When Ti17O32 in #44 is calculated with r²SCAN (remark: the magnetic order is undecided), the maximum on-site magnetic moment is 0.20 μB, the net magnetization is 0.01 T and the abs(P(E_F)) is 1 %.